Calculated properties

| crystal | space group | case | theory | remark | top zone-centre optical mode [1/cm] |
|---|---|---|---|---|---|
| MgPtPd2 | P4/mmm | - | r2SCAN | without LO-TO splitting | 259 |
| ordered GaSb0.75P0.25 | P-43m | - | r2SCAN | without LO-TO splitting | 309 |
| BeCd2S2Se | Imm2 | - | vdW-DF2 | without LO-TO splitting | 461 |
| LuSbCl6 | C2 | - | rVV10 | without LO-TO splitting | 255 |
| Sc3Ni2Zn | P4/mmm | - | r2SCAN | without LO-TO splitting | 269 |
| MgScZr2N | P4/mmm | - | HSE06 | without LO-TO splitting | 527 |
| HfV2Se4 | Imma | - | PBEsol | without LO-TO splitting | 242 |
| Ruddlesden-Popper Ba2ZrO4 | I4/mmm | at 3 GPa | PBEsol | without LO-TO splitting | 546 |
| Ba2Ni3Ga | Pmm2 | - | r2SCAN | without LO-TO splitting | 220 |
| Cd5S2Se3 | R3m | +1% biaxial strain in the (0001) plane, other dimensions held | r2SCAN | without LO-TO splitting | 282 |
| Au3InSb2 | I4/mmm | +5.4% shear strain between [100] and [001] | PBEsol | without LO-TO splitting | 145 |
| ZnSiO3 | R3c | - | rigid-ion Morse (force field) | without LO-TO splitting | 936 |
| ordered GaP0.75Sb0.25 | Amm2 | in the unit cell of In4P3Sb | GFN1-xTB (tight binding) | without LO-TO splitting | 235 |
| Ta2CO | P4/mmm | - | r2SCAN | doubtful; without LO-TO splitting | 519 |
| ordered AlAs0.4Sb0.6 | R3m | - | r2SCAN | without LO-TO splitting | 370 |
| ScPdGa | P-6m2 | - | PET-OMat-S (machine-learned potential) | without LO-TO splitting | 218 |
| wurtzite MgSe | P63mc | - | PET-OMat-S+D3(BJ) (machine-learned potential) | without LO-TO splitting | 297 |
| MnAlSn | Pnma | +1.6% isotropic strain within the (001) plane | r2SCAN | without LO-TO splitting | 387 |
| VWAgPt | Pmmm | - | HSE12s | without LO-TO splitting | 233 |
| ordered Ta1.5Nb0.5Cr | P4/mmm | - | r2SCAN | without LO-TO splitting | 277 |
| LiSrAs | P4/nmm | on the lattice of LiSrP | r2SCAN | without LO-TO splitting | 420 |
| MgPt2Al | I4/mmm | - | PBEsol | without LO-TO splitting | 351 |
| Rh2PtGa | P4/mmm | - | PET-OMat-S (machine-learned potential) | without LO-TO splitting | 212 |
| Pb2AlNbO6 | Pmm2 | - | PBEsol | without LO-TO splitting | 711 |